Computed values

## Na4Cu2O3 in Cmcm
r²SCAN+U results
crystallographic density D_x: 3.69 g/cm3
decomposition energy (negative if stable): 26 meV atom⁻¹

## HoScNi in Pnma, (201) surface, no spin
r²SCAN results
surface formation energy: 1.33 J m-2

## Ag3PSe4 in P2_12_12, #18
r²SCAN+rVV10 results
mean atomic volume: 24.5 A^3/atom

## WTiN2 in P6_3/mmc, #194
GGA-PBEsol results
E_form: -1.03 eV atom⁻¹

## GaNb2N in P6_3/mmc, #194
r²SCAN results
E_form: -0.69 eV atom⁻¹

## MgSi5P2 in P-4m2, (113) surface
r²SCAN+rVV10 results
surface formation energy: 1.28 J m-2

## MoCr2CN2 in P6_3/mmc, #194
r²SCAN results
magnetic moment per atom: 0.00 μB/atom

## MgNiSn in F-43m
r²SCAN+rVV10 results
mean atomic volume: 18.4 A^3/atom